Calculated properties

crystal	system	theory	remark	result
theta-Al₂O₃	(Hᵢ–Hf_Al) defect complex, charge 0, Cs symmetry, local vibrational mode: the 3rd highest of 3	r²SCAN	-	harm. freq. 1353 1/cm; harmonic frequency calculated in the 100-atom host supercell with one k-point 1359 1/cm; harmonic vibrational frequency of the deuterated defect (H → D) 978 1/cm
hydroxylated monoclinic ZrO₂(1̄11) surface (4.5 bridging OH/nm²)	Zr atom (in C3H9NOZr; bonded to N and O, and to 3 O of the surface) of the adsorbed product of the step (O)2Zr(NEtMe)2* + H2O → (O)2Zr(NEtMe)(OH)* + HNEtMe (earlier: Zr(NEtMe)4 binds at O-H and loses NEtMe as HNEtMe, then the grafted group loses NEtMe as HNEtMe to another O-H), adsorption density 0.75 nm⁻²	r2SCAN ΔSCF on r2SCAN+rVV10 geometries	not checked against measurements; the product may have lower forms; less sure for a transition metal in a compound	core-level Zr 3d5/2 binding-energy shift (relative to Zr bonded to 4 N in gaseous Zr(NEtMe)4) 0.25 eV; initial-state part of the Zr 3d5/2 shift (relative to Zr bonded to 4 N in gaseous Zr(NEtMe)4) 0.83 eV; final-state (screening) part of the Zr 3d5/2 shift (relative to Zr bonded to 4 N in gaseous Zr(NEtMe)4) -0.58 eV